DFT results

- GaHf$_2$Li in Fm$\bar{3}$m, constrained to the Hf$_2$CuGa lattice: HSE06 mean density of states in a window of roughly ±0.2 eV centred on E$_F$ 0.389 states/eV per atom, average Fermi velocity 4.276 10⁵ m/s
- S$_2$Te$_2$WZr in P3m1, external pressure of 4 GPa: r2SCAN mean density of states in a window of roughly ±0.2 eV centred on E$_F$ 0.362 states/eV per atom
- CuGa$_2$Pd$_2$Y in P$\bar{3}$m1: r2SCAN mean density of states in a window of roughly ±0.2 eV centred on E$_F$ 0.429 states/eV per atom, direction-averaged ω$_p$ 5.803 eV, basal-plane Drude plasma energy ħω_p 6.314 eV, bare c-axis plasma frequency ω$_p$,c 4.612 eV, ⟨ρλ⟩ (orientational average) 11.30 10⁻¹⁶ Ω m², basal-plane ρλ 9.734 10⁻¹⁶ Ω m²
- F$_6$FeV in R$\bar{3}$: r2SCAN (remark: doubtful: the run may have ended in a false, metastable or unconverged electronic or spin state) mean density of states in a window of roughly ±0.2 eV centred on E$_F$ 0.514 states/eV per atom, spin polarisation of the electronic states near the Fermi level -100 %, max. atomic spin moment m$_s$ 4.040 μB